Simulation summary

optPBE-vdW run on GeSb4Se7 in No. 164 finished: lowest zone-centre optic mode frequency (negative when imaginary) = 15.38 cm^-1
revTPSS run on BaScAl in P4/nmm, on the lattice of BaScSn finished: density of electronic states g(E) within roughly 0.2 eV on either side of the Fermi level = 0.708 states/eV per atom
MACE-MPA-0 (machine-learned potential) run on Bi2O2S in No. 164 (remark: without LO-TO splitting) finished: maximum zone-center phonon frequency (no LO-TO splitting) = 383 cm^-1
DFT (PBEsol) run on Au2Hg2Sc2TeS5 in No. 1 (remark: without LO-TO splitting) finished: maximum zone-center phonon frequency (no LO-TO splitting) = 359 cm^-1
PBEsol+SOC run on Cu-In-Ga compound Cu6InGa in No. 187 finished: calculated bandgap = 0.00 eV
DFT (r2SCAN) run on Sr-Ca-Au-Zn compound SrCaAu2Zn2 in No. 12 finished: atomic volume = 23.4 Å^3/atom
DFT (LDA) run on rubidium rhodium telluride RbRhTe2 in No. 166 finished: direction-averaged hole mass m_h (harmonic mean) = 0.567 m_e
PET-OMat-S (machine-learned potential) run on ScHfAl in P4/nmm (remark: without LO-TO splitting) finished: maximum zone-center phonon frequency (no LO-TO splitting) = 264 cm^-1